compound & case & theory & remark & ¹⁷O NMR quadrupolar coupling parameter C_Q [MHz] & η$_Q$ \\
\hline
amorphous InGaZnO$_4$ & O atom (bonded to 2 In and 2 Zn; 2.68 Å from the defect) at an O vacancy holding one H (charge -1; as H on metal; the missing O was bonded to 2 In, 1 Ga and 1 Zn; nearest metals In at 1.6 Å, In at 2.0 Å, Zn at 2.2 Å, Ga at 3.3 Å and Ga at 3.4 Å) & DFT (r2SCAN) & such values missed their lab check; a learned potential made the glass; metals trap two of the electrons, and in HSE06 such forms are almost never as stable as charge +1; the sign means little, as η is near 1 & -2.50 & 1 \\